Calculated properties

claudetite I (As₂O₃) was studied in r²SCAN+rVV10, where its average QTAIM charge of As equals 1.81 e and its average QTAIM charge of O equals -1.21 e. Within DFT (r2SCAN), Mn3Pd4Al (I4/mmm) is found to have an average QTAIM charge of Mn of 0.79 e, an average QTAIM charge of Pd of -1.00 e and an average QTAIM charge of Al of 1.65 e. Within DFT (r2SCAN), pyrochlore Sc₂Ge₂O₇ is found to have an average QTAIM charge of Sc of 2.15 e, an average QTAIM charge of Ge of 2.58 e and an average QTAIM charge of O of -1.35 e. V6CrAl (Amm2) was studied in DFT (r2SCAN), where its average QTAIM charge of V equals 0.14 e, its average QTAIM charge of Cr equals -0.56 e and its average QTAIM charge of Al equals -0.28 e. Within DFT (r2SCAN), La₂YNi₄Ga₂ (C2/m, monoclinic) is found to have an average QTAIM charge of La of 1.18 e, an average QTAIM charge of Y of 1.66 e, an average QTAIM charge of Ni of -0.83 e and an average QTAIM charge of Ga of -0.36 e. Within DFT (r2SCAN), V₄Cr₃Fe (P4/mmm, tetragonal) is found to have an average QTAIM charge of V of 0.55 e, an average QTAIM charge of Cr of -0.39 e and an average QTAIM charge of Fe of -1.04 e. Within DFT (r2SCAN), PuNiAs (P6₃/mmc, hexagonal) is found to have an average QTAIM charge of Pu of 1.43 e, an average QTAIM charge of Ni of -0.37 e and an average QTAIM charge of As of -1.06 e. Hf₂Fe₃Co (R-3m, rhombohedral) was studied in DFT (r2SCAN), where its average QTAIM charge of Hf equals 1.33 e, its average QTAIM charge of Fe equals -0.59 e and its average QTAIM charge of Co equals -0.88 e. RbKTcF₆ (P-31c, trigonal) was studied in DFT (r2SCAN), where its average QTAIM charge of Rb equals 0.93 e, its average QTAIM charge of K equals 0.92 e, its average QTAIM charge of Tc equals 2.40 e and its average QTAIM charge of F equals -0.71 e. Within r²SCAN+rVV10, NpO₂(NO₃)₂·3H₂O (P-1, triclinic) is found to have an average QTAIM charge of Np of 2.91 e, an average QTAIM charge of N of 0.89 e, an average QTAIM charge of H of 0.64 e and an average QTAIM charge of O of -0.77 e. Within r²SCAN+rVV10, C₉H₆BrClS (P2₁/c, monoclinic) is found to have an average QTAIM charge of C of -0.04 e, an average QTAIM charge of H of 0.09 e, an average QTAIM charge of S of 0.29 e, an average QTAIM charge of Br of -0.20 e and an average QTAIM charge of Cl of -0.27 e. Rb₂C₆O₄Br₂·2H₂O (P2₁/c, monoclinic) was studied in r²SCAN+rVV10, where its average QTAIM charge of Rb equals 0.89 e, its average QTAIM charge of H equals 0.61 e, its average QTAIM charge of C equals 0.57 e, its average QTAIM charge of O equals -1.25 e and its average QTAIM charge of Br equals -0.10 e.